First-principles data

baddeleyite (ZrO2), Ca_Zr-N_O complex, charge +3, at a 3-fold site of O, C1 symmetry by RPBE at r2SCAN's lattice (remark: the structure may be metastable in r2SCAN) -> mean separation of the defect's nitrogen atom from 2 neighbouring oxygen atoms 1.277 Å
HfO2 [Pca21], N on O's site next to Y on Hf's site, charge +2, at a 3-fold site of O, C1 symmetry by RPBE at r2SCAN's lattice -> mean separation of the defect's nitrogen atom from 2 neighbouring oxygen atoms 1.481 Å